DFT results

According to r²SCAN, a Si vacancy near the SiO₂/relaxed Si₀.₂₅Ge₀.₇₅(001) interface (z = 0.2 Å into a-SiO₂ (z = 0 at interface 1), bonding neighbors: 2 O, 2 Si) (remark: one site in one model; a metastable level in HSE06; the defect moves or rebonds away from this site; includes a wider rearrangement of the stack; not converged with the cell's size; the same calculation in HSE06 missed its lab check) has a -1/-2 CTL relative to the Si₀.₂₅Ge₀.₇₅ VBM of 0.36 eV.